{"compound": "CsOsNO3", "space_group": "Pnma", "system": "(010) surface, 10.9 Å film", "method": "hybrid DFT (HSE06)", "calculated band gap [eV]": 4.28}
{"compound": "Sc₃Sb₂Te", "system": "(010) thin film, about 12 Å thick ({110} on the underlying cubic axes), with Bi for the outermost Sb", "method": "hybrid DFT (HSE06)", "calculated band gap [eV]": 0.00}
{"compound": "Y-Ir-Pd compound Y₄Ir₂Pd", "space_group": "C2/m", "method": "HISS", "calculated band gap [eV]": 0.00}
{"compound": "Ru-Rh-Al compound Ru₃RhAl₄", "space_group": "I4/mmm", "method": "HISS", "calculated band gap [eV]": 0.00}
{"compound": "InZnAsTe", "space_group": "R3m", "system": "(112̄0) facet, 4.3 Å film", "method": "hybrid DFT (HSE06)", "calculated band gap [eV]": 2.42}
{"compound": "Co-Ru-Ni compound Co₄Ru₃Ni", "space_group": "P4̄m2", "method": "hybrid DFT (HSE06)", "calculated band gap [eV]": 0.00}
{"compound": "Sc-Au-Ga compound ScAu₈Ga₂", "space_group": "C2/m", "system": "(001) facet, 6.5 Å film", "method": "HISS", "calculated band gap [eV]": 0.00}
{"compound": "Ba-Pt compound BaPt₃", "space_group": "R3̄m", "system": "(101̄0) facet, 6.6 Å film", "method": "HSE12s", "calculated band gap [eV]": 0.00}
{"compound": "MgZnTe2", "space_group": "Pnma", "method": "hybrid DFT (HSE06)", "calculated band gap [eV]": 2.63}
{"compound": "CdAt2", "space_group": "R-3m", "system": "sheet, 1 layer", "method": "HSE06+D3", "calculated band gap [eV]": 2.83}
{"compound": "Sb₅Se₅S₂", "space_group": "C2/m", "system": "(100) facet, 19.7 Å film", "method": "hybrid DFT (HSE06)", "calculated band gap [eV]": 0.00}
{"compound": "fluorite-type uranium dinitride", "method": "HISS", "calculated band gap [eV]": 1.79}
{"compound": "Zr-Ru-In compound ZrRuIn", "space_group": "Cmcm", "system": "(110) facet, 8.1 Å film", "method": "hybrid DFT (HSE06)", "calculated band gap [eV]": 0.00}
{"compound": "SnGeSi", "space_group": "Imma", "method": "DFT (PBEsol)", "calculated band gap [eV]": 0.00}
{"compound": "Ti₅CN₄", "space_group": "I4/mmm", "method": "r²SCAN+rVV10", "calculated band gap [eV]": 0.00}
{"compound": "Sc-Ni-Cu compound ScNiCu", "space_group": "Cmcm", "system": "(100) facet, 7.9 Å film", "method": "hybrid DFT (HSE06)", "calculated band gap [eV]": 0.00}